Ir6Cu3AlIn2 (#12) by PBEsol => D_calc 15.53 g/cm³, mean distance to the closest neighbouring atom 2.625 Å, cell parameter a 9.218 Å, b-axis length 5.578 Å, lattice constant c 6.673 Å, conventional-cell β 93.98 °
Ag4In3SbO4S4 (I4mm) by r2SCAN => D_calc 6.784 g/cm³, mean distance to the closest neighbouring atom 2.423 Å, cell parameter a 5.414 Å, lattice constant c 18.20 Å, avg. NN distance at the In site (4 neighbors) 2.218 Å